Computed values

[r2SCAN+rVV10] non-crystalline SiO2 bearing 4.1 surface OH groups per nm², reaction O-H* + O-B(OEt)2* → (O)2B(OEt)* + EtOH (later ligand exchange; following O-H* + B(OEt)3 → O-B(OEt)2* + EtOH; the grafted B is bonded to one O of the surface), periodic cell with a 1.45 nm² cross section (remark: one patch of a glass that a learned potential made): length of the new boron–oxygen bond in the reaction product = 1.39 angstrom